Formula & Symmetry & System & Method & Result \\
\hline
MgPbS2 & P63mc & - & rVV10 & lowest optical phonon at the zone centre (negative if imaginary) 19.31 cm⁻¹ \\
Ba3HfZr2O9 & P-3m1 & +2.25% shear strain between [0001] and [11-20] & MACE-MPA-0 (machine-learned potential) & lowest optical phonon at the zone centre (negative if imaginary) 80.98 cm⁻¹ \\
TiAs2S6 & R3 & +1.5% biaxial strain in the (0001) plane & PET-OMAD-S+D3(BJ) (machine-learned potential) & lowest optical phonon at the zone centre (negative if imaginary) 72.14 cm⁻¹ \\
tetragonal NbCoIrSi$_2$ & I$\bar{4}$m2 & - & PET-OMat-S (machine-learned potential) & lowest optical phonon at the zone centre (negative if imaginary) 86.71 cm⁻¹ \\
trigonal PdTe$_2$ & P$\bar{3}$m1 & +2% uniaxial deformation along [11$\bar{2}$0] & r²SCAN & lowest optical phonon at the zone centre (negative if imaginary) 68.74 cm⁻¹ \\
rhombohedral AlB$_4$N$_5$ & R3m & - & GGA-PBEsol & lowest optical phonon at the zone centre (negative if imaginary) 173.3 cm⁻¹; mean electronic relative permittivity 4.834; mean lattice thermal conductivity at 300 K 204.5 W/(m K); lattice thermal conductivity across the c axis at 300 K 268.3 W/(m K); mean lattice thermal conductivity at 300 K with a single isotope of each element 248.1 W/(m K); long-wavelength refractive index (mean over directions) 2.199 \\
rhombohedral In$_2$Ga$_3$P$_4$Sb & R3m & - & GGA-PBEsol & lowest optical phonon at the zone centre (negative if imaginary) 37.08 cm⁻¹ \\
tetragonal Ge$_2$C$_3$ & I$\bar{4}$m2 & - & GGA-PBEsol & lowest optical phonon at the zone centre (negative if imaginary) 109.5 cm⁻¹ \\